DFT results

According to HSE06, a near-interfacial V_Si center in a SiO2-on-Si(111) stack (4.7 Å into the Si from interface 2, at a site bonded to 4 Si) (remark: one site in one model; one charge is only metastable; this method missed its lab check) has an energy level above the valence band of silicon for a vertical change of charge state from +1 to 0 of 0.19 eV, a relaxation energy after the vertical transition from charge +1 to 0 of 0.29 eV and a total mass-weighted displacement, +1/0 of 5.3 amu^½ Å.

At the HSE06 level, an O vacancy near the interface of Hf0.5Zr0.5O2/SiO2 on Si(001) (1.7 Å into the amorphous Hf0.5Zr0.5O2 from interface 2, the first interface of SiO2 with Hf0.5Zr0.5O2, at a site bonded to 3 Hf) (remark: one site in one model; a metastable level; this method missed its lab check) shows an energy level above the valence band of silicon for a vertical change of charge state from +1 to 0 of 1.50 eV, a relaxation energy after the vertical transition from charge +1 to 0 of 0.86 eV and a total mass-weighted displacement, +1/0 of 4.0 amu^½ Å.

According to HSE06, interstitial K near the Si(001)/Si4O5N2 interface (0.3 Å into the Si from interface 2, bonded to 1 H + 2 N + 6 O at charge +1, bonded to 1 H + 2 N + 2 O + 2 Si at charge -1) (remark: one site in one model; a metastable level; includes a wider rearrangement of the stack; this method missed its lab check; includes rebonding) has an energy level above the valence band of silicon for a vertical change of charge state from -1 to 0 of 0.94 eV, a relaxation energy after the vertical transition from charge -1 to 0 of 0.15 eV and a total mass-weighted displacement, 0/-1 of 3.1 amu^½ Å.

At the HSE06 level, a Si vacancy near the interface of Si3N4 on Si(111) (1.7 Å into the Si from interface 1, at a site bonded to 4 Si) (remark: one site in one model; one charge is only metastable; the defect moves or rebonds away from this site; this method missed its lab check; includes rebonding) shows an energy level above the valence band of silicon for a vertical change of charge state from -1 to 0 of 0.59 eV, a relaxation energy after the vertical transition from charge -1 to 0 of 1.68 eV and a total mass-weighted displacement, 0/-1 of 13.3 amu^½ Å.